With B3LYP-D4/C-PCM with no outer waters, we obtain for WF4(OH)(H2O)⁻ (aq) (octahedral, triplet) a shortest bond length from W to F of 1.975 Å, a longest bond length from W to F of 2.011 Å, a bond length from W to hydroxide of 1.959 Å and a bond length from W to water of 2.200 Å.